Calculated properties

La$_{5}$Ni$_{6}$In$_{11}$ (010) [Cmmm, orthorhombic], outermost layer 3 In, subsurface In
functional: r²SCAN
vacuum work function: 4.03 eV

TlBi$_{2}$ (0001) [P6/mmm, hexagonal], outermost layer a half-occupied layer of Tl, subsurface 2 Bi
functional: r2SCAN+rVV10
average surface stress (f$_{xx}$ + f$_{yy}$)/2 (positive in tension): -0.1 N/m

barium fluoride phosphate (0001) [P6$_{3}$/m, hexagonal], outermost layer a half-occupied layer of Ba, subsurface 3 O, from the bulk band edges
functional: r²SCAN
conduction band minimum below the vacuum level: -0.60 eV

rutile tin(IV) oxide [P4$_{2}$/mnm, tetragonal], oxygen divacancy
functional: PBE0
remark: at or just beyond a band edge in HSE06
(+/2+) level relative to the valence band maximum: 3.32 eV
(+/2+) level's depth below the conduction band minimum: 0.23 eV

Ag$_{2}$HgGeTe$_{3}$S (110) [Cm, monoclinic], outermost layer a half-occupied layer of Te, subsurface Ag, from the bulk band edges
functional: HSE
conduction band minimum below the vacuum level: 5.01 eV

zinc blende Ge$_{0.5}$Si$_{0.5}$, Y-for-Ge substitution
functional: r2SCAN with HSE06 band edges
zero-phonon energy for electron capture at a centre of charge 0: 0.69 eV
lattice relaxation energy for electron capture by the 0 charge state: 0.20 eV
average phonon energy ⟨ħω⟩ for electron trapping at a defect of charge 0: 22 meV
Huang–Rhys factor S (lower bound, electron capture, q = 0): 9.4
classical electron capture barrier for charge state 0: 0.29 eV
peak photon energy emitted if electron capture by the 0 charge state is radiative: 0.49 eV

ZrMnP (001) [Pnma, orthorhombic], outermost layer Mn, subsurface P
functional: r²SCAN
average surface stress (f$_{xx}$ + f$_{yy}$)/2 (positive in tension): 0.7 N/m

Al2Si2O7 [C2/c], Al on Si's site, in the growth that favours it most
functional: r2SCAN with HSE06 band edges
E$_{form}$ at the VBM (q = +1): 2.36 eV
E$_{form}$ at the VBM (q = 0): 2.22 eV
E$_{form}$ at the VBM (q = -1): 3.88 eV

Ti$_{3}$VC$_{3}$ (010) [Cmcm, orthorhombic], outermost layer Ti, subsurface Ti$_{2}$C$_{3}$
functional: r²SCAN
vacuum work function: 4.07 eV

Sc$_{5}$S$_{6}$ (001) [C2/m, monoclinic], outermost layer a half-occupied layer of Sc, subsurface 3 S
functional: r²SCAN
average surface stress (f$_{xx}$ + f$_{yy}$)/2 (positive in tension): -0.4 N/m

BaNiIn [P21/m]
functional: r2SCAN+rVV10
ΔE$_{f}$: -0.30 eV/atom

corundum aluminum(III) oxide, migration of the H interstitial, q=-1
functional: RPA+ on r2SCAN's orbitals
remark: this method missed its lab check
migration energy for three-dimensional diffusion: 1.49 eV

C$_{28}$H$_{28}$CdCl$_{2}$N$_{8}$ (100) [P$\bar{1}$, triclinic], outermost layer a half-occupied layer of H, subsurface CH, CH (out of C$_{2}$H$_{3}$Cl), C (out of 3 C), H, C, CH, 2 C (out of 3 C), CH$_{2}$Cl (out of C$_{2}$H$_{3}$Cl), H, H, H, C$_{2}$N$_{2}$, a half-occupied layer of H and H, from the bulk band edges
functional: r2SCAN+rVV10
E$_{vac}$ − E$_{VBM}$: 5.52 eV

ScP$_{2}$S$_{6}$ [R3, rhombohedral]
functional: r2SCAN+rVV10
E$_{exf}$ per unit area: 16.6 meV Å⁻²
exfoliation energy: 59 meV atom⁻¹
E$_{exf}$ (lower-energy stacking): 17.3 meV Å⁻²
monolayer density of states at the Fermi level: 0.70 per eV per atom
single-layer work function Φ: 6.90 eV

indium mononitride [F$\bar{4}$3m, cubic], Mg-for-In substitution, in equilibrium with the phases into which the crystal would decompose
functional: r2SCAN with HSE06 band edges
formation energy with the Fermi level at midgap: 1.65 eV

Zn$_{3}$BeTe$_{4}$ (110) [I$\bar{4}$2m, tetragonal], outermost layer Te, subsurface 2 Zn, from the bulk band edges
functional: r2SCAN+rVV10
E$_{vac}$ − E$_{VBM}$: 5.36 eV